Simulation summary

Task: estimate the DFT (PBEsol) result for HfTi2Cr2N5 (R3m) ((0001) in-plane biaxial strain of +0.8%).
Answer: volume 9.5 Å^3/atom

Q: What does r2SCAN+rVV10 give for ordered Ge0.75Si0.25C (P-6m2) (uniaxial strain ε = -2% along [11-20])?
A: The volume is 14.9 Å^3/atom.

Q: What does DFT (PBEsol) give for Ga3Al5P7As (R3m) (+0.75% biaxial strain in the (0001) plane)?
A: The volume is 20.9 Å^3/atom.

Task: estimate the r2SCAN+D3(BJ) result for ordered Cd0.2Hg0.4Zn0.4Te (R3m).
Answer: volume 32.0 Å^3/atom

Task: estimate the PET-MAD-S 1.6 (machine-learned potential) result for ordered Mg0.4Zn0.6S0.2Te0.8 (R3m).
Answer: volume 28.5 Å^3/atom

Q: What does DFT (PBEsol) give for CuMn2Se4 (C2/m)?
A: The volume is 17.7 Å^3/atom.

Task: estimate the r2SCAN meta-GGA result for Pb3SnSe2Te2 (P4/mmm) (uniaxial strain ε = +0.75% along [110]).
Answer: volume 31.9 Å^3/atom

Q: What does MACE-MPA-0 (machine-learned potential) give for ordered Mg0.25Cd0.25Zn0.5O (R3m) (uniaxial strain ε = -2% along [0001])?
A: The volume is 13.3 Å^3/atom.